With MACE-MPA-0 (machine-learned potential), we obtain for O on the N site (O_N) (site 1 of 2) in beta-Si3N4 (space group P63/m) (1 in every 16 substituted) a substitution energy E_sub of -2.0 eV. With HSE06 hybrid DFT, we obtain for Mn on the Li site (Mn_Li) (site 1 of 2) in β-Li3PO4 (space group Pmn21) (doped with 16.7% manganese) (remark: doubtful: the cells may differ in a second way, such as a distortion that only some of them made, so their differences needn't come from the stated change) a calculated largest eigenvalue gap in the neighborhood of the Fermi level of 2.093 eV, a calculated gap between the highest occupied and lowest unoccupied levels of 1.811 eV and a largest local magnetic moment (spin contribution) of 3.718 μ_B. In experiments on undoped Li3PO4 (γ, Pnma), the band gap is 8.0 eV (single crystal). With DFT (PBEsol), we obtain for a neutral Se-on-Te antisite (Se_Te) in GeSb2Se2Te2 (space group R-3m) (28-site supercell, all Δμ = 0 relative to the elemental phases) a formation enthalpy of 0.0 eV. Calculations on Zr substituting for Ti in TiTaSi4 (space group P2/c) (16.7% Zr) with DFT (PBE) yield an electronic density of states near the Fermi level (within about 0.4 eV) of 0.273 states/eV per atom. Calculations on MoReS3Se (space group Pm) with r²SCAN+D3(BJ) yield a formation enthalpy of -0.7 eV/atom. With DFT (PBE), we obtain for neutral interstitial C (C_i) in rutile-type RuO2 (24-atom simulation cell) an electronic density of states near the Fermi level (within about 0.4 eV) of 0.501 states/eV per atom. With DFT (PBE), we obtain for a MgZnO2(11-20) slab (space group P3m1) (film thickness 4.9 Å) an ionisation energy of 5.7 eV. With DFT (PBE), we obtain for Sb on the Ge site (Sb_Ge) (next to 3 C) in Ge3C (space group R3m) (1 in every 21 substituted) (remark: doubtful: it includes the strain energy of another functional's geometry) a substitution energy E_sub of 0.5 eV. Calculations on Lu on the La site (Lu_La) (4-fold site) in La3Si2 (space group P4/mbm) (1 in every 18 substituted) with DFT (PBE) yield a substitution energy E_sub of -0.2 eV. With r2SCAN meta-GGA, we obtain for the (001) surface of MgAg2 (space group Cmcm) (9.5 Å film) an electronic density of states near the Fermi level (within about 0.2 eV) of 0.291 states/eV per atom. With DFT (PBE), we obtain for C on the N site (C_N) in wurtzite InN (space group P63mc) (doped with 25% carbon) (remark: doubtful) a total spin magnetic moment of the cell of 0.327 μ_B and a largest local magnetic moment (spin contribution) of 0.143 μ_B. Calculations on Nb substituting for Mo in 2H-MoSe2 (space group P63/mmc) (under +3% of biaxial strain in the (0001) plane, 25% Nb) with r2SCAN meta-GGA (remark: doubtful: the moment doesn't fit the electron count, so bands are partly filled on this k-mesh) yield a total spin magnetic moment of the cell of 0.807 μ_B and a largest local magnetic moment (spin contribution) of 0.512 μ_B. With DFT (PBE), we obtain for TiZnGa2 (space group P4/mmm) a unit cell dimension a of 3.975 angstrom and a unit-cell edge length c of 3.887 angstrom. Calculations on an IrNiGaBi(100) slab (space group Pmn21) (film thickness 3.9 Å) with r2SCAN meta-GGA yield an E_surf of 0.8 J m⁻². With PET-MAD-S 1.6 (machine-learned potential), we obtain for In2Al2Se3S3 (space group C2) a transverse elastic wave velocity in the polycrystal of 2.517 km s⁻¹ and a θ_D^el of 302.9 K. With r2SCAN meta-GGA, we obtain for the (100) surface of TaNbC2 (space group C2/m) (11.1 Å film) (remark: doubtful: it includes the strain energy of another functional's geometry) an E_surf of 1.6 J m⁻². Calculations on a neutral vacancy on the In sublattice (V_In) in Li2LuIn (space group Fm-3m) (32-atom simulation cell) with optB88-vdW yield an electronic density of states near the Fermi level (within about 0.4 eV) of 0.393 states/eV per atom. With r²SCAN+rVV10, we obtain for a rock-salt MgS(001) slab (film thickness 15.7 Å) (remark: doubtful: it includes the strain energy of another functional's geometry) an E_surf of 0.6 J m⁻². Calculations on the (100) surface of Sc5AlN6 (space group C2/m) (14.2 Å film) with PW91 yield an electron affinity χ of 3.0 eV. With r2SCAN meta-GGA, we obtain for the (110) surface of Ru2FeSn (space group Fm-3m) (4.3 Å film) an electronic density of states near the Fermi level (within about 0.2 eV) of 1.037 states/eV per atom, a DOS spin polarization near E_F of 5.73 % and a largest local magnetic moment (spin contribution) of 3.072 μ_B. Calculations on the (11-20) surface of Al2NP (space group P3m1) (10.5 Å film) with PET-OMat-S (machine-learned potential) yield an E_surf of 0.2 J m⁻². With r²SCAN+D3(BJ), we obtain for the (11-20) surface of GaAl2PAs2 (space group P3m1) (4.0 Å film) a calculated E_g of 2.2 eV. With r²SCAN+rVV10, we obtain for an isolated sheet of Hf3VSe8 (space group C2/m) (2-layer) (remark: doubtful) a cleaving energy of 0.3 J m⁻². With r2SCAN meta-GGA, we obtain for ThGeSe (space group I4/mmm) (remark: doubtful) an electronic density of states near the Fermi level (within about 0.4 eV) of 0.171 states/eV per atom.